A neutral cobalt vacancy (next to 8 Co and 4 Nb) in TaNbCo5Ni (P4/mmm) (32-site supercell) was studied in DFT (r2SCAN) (remark: doubtful: the cells may be in different spin or electronic states, so their differences needn't come from the stated change), where its average DOS within approximately ±0.4 eV of the Fermi level equals 0.514 states/eV per atom and its net spin magnetisation per cell equals 9.373 μ_B.

Neutral antisite ruthenium on the silicon sublattice (site 3 of 3) in Ru3PtPd2Si3 (Pm) (36-site supercell) was studied in hybrid DFT (HSE06), where its average DOS within approximately ±0.4 eV of the Fermi level equals 0.439 states/eV per atom.